Calculated properties

Formula & Space group & System & Theory & Remark & Result & experiment \\
\hline
TaCu5Al4 & P4/mmm & - & PET-OMat-S (machine-learned potential) & - & bulk modulus 134 GPa & - \\
Ag2LaCu & F-43m & - & MACE-MPA-0 (machine-learned potential) & - & lowest optical phonon at the zone centre (negative if imaginary) 56.35 cm⁻¹ & - \\
stannite Cu2CdSiTe4 & I-42m & - & PBEsol & without LO-TO splitting & highest zone-center phonon frequency 349 cm⁻¹ & - \\
BaSrCaFeO5 & Imm2 & at a pressure of 8 GPa & PET-OMat-S (machine-learned potential) & without LO-TO splitting & highest zone-center phonon frequency 637 cm⁻¹ & - \\
LaCl2I & R-3m & - & HSE06+D3(BJ) & - & volume 29.2 Å³ per atom & - \\
BeZn2CdSeTe3 & Pm & at a pressure of 8 GPa & MACE-MPA-0 (machine-learned potential) & - & volume 24.7 Å³ per atom & - \\
B2 ScCu & Pm-3m & - & r2SCAN & - & density of states within about 0.4 eV of the Fermi level 0.694 states/eV per atom & - \\
3R beta-CuCNS & R3m & +1% uniaxial strain along [11-20] & PBEsol0 & - & calculated band gap 4.08 eV & CuCNS (β, R3m): optical gap = 3.6 eV (p-type, absorption edge at 345 nm, diffuse reflectance) \\
MgZn2SSe2 & P3m1 & fixed MgCd2SSe2 cell & PBEsol & - & lowest optical phonon at the zone centre (negative if imaginary) -71.66 cm⁻¹ & - \\
Nb5Si & Cmmm & - & PBEsol & - & density of states within about 0.2 eV of the Fermi level 0.861 states/eV per atom & - \\
RbNa2Sc3Se6 & Cm & - & PBEsol & without LO-TO splitting & highest zone-center phonon frequency 284 cm⁻¹ & - \\
Zr2NiSi2 & P4/mbm & - & mBEEF & - & density of states within about 0.2 eV of the Fermi level 0.435 states/eV per atom & - \\
Ga4NAs2Sb & I-4 & - & LAK & doubtful: it includes the strain energy of another functional's geometry & formation energy -0.26 eV per atom & - \\
BaMg4Ge2Si & P4/mmm & - & PET-MAD-S 1.6 (machine-learned potential) & - & shear modulus (Hill average) 40.32 GPa; Young's modulus (Hill average) 95.64 GPa; elastic constant C11 107.1 GPa; elastic constant C12 21.12 GPa; elastic constant C13 27.14 GPa; elastic constant C33 92.32 GPa & - \\
AlNb4 & I4/m & - & PET-MAD-S 1.6 (machine-learned potential) & - & elastic constant C44 53.00 GPa; Poisson's ratio (Hill average) 0.364; longitudinal speed of sound in a polycrystal 5.053 km/s; transverse speed of sound in a polycrystal 2.333 km/s; elastic Debye temperature 299.8 K & - \\
Ca4PbTeSe4 & I4/m & - & PBEsol & - & bulk modulus 50 GPa & - \\
Sr2Ag3In & Cm & - & HSE12s & - & density of states within about 0.4 eV of the Fermi level 0.486 states/eV per atom & - \\
ZrTiMoCu & F-43m & - & r2SCAN & - & lattice constant a 6.403 Å; density 7.554 g/cm³; mean distance to the nearest neighbour 2.773 Å & - \\
Ga3BP4 & R3m & uniaxial strain ∥ [0001]: +2%, transverse dimensions constant & r2SCAN & doubtful & static dielectric constant 11.3 & - \\
GdIr3Pt2 & Cmmm & - & r2SCAN & - & volume 17.5 Å³ per atom & - \\
AlGa3Se6 & Cm & - & PBEsol & - & longitudinal speed of sound in a polycrystal 3.232 km/s; transverse speed of sound in a polycrystal 1.849 km/s; elastic Debye temperature 202.7 K & - \\
LiZrRuBi & F-43m & - & PET-OMAD-S (machine-learned potential) & - & longitudinal speed of sound in a polycrystal 4.394 km/s; transverse speed of sound in a polycrystal 2.286 km/s; elastic Debye temperature 294.9 K & - \\
CuPt-ordered GaAlAs2 & R3m & +1.5% biaxial strain in the (0001) plane & GW (G0W0 from HSE06) & - & calculated band gap 1.75 eV & - \\
zinc-blende BeSe & F-43m & at 20 GPa & SOGGA11 & - & volume 14.3 Å³ per atom & - \\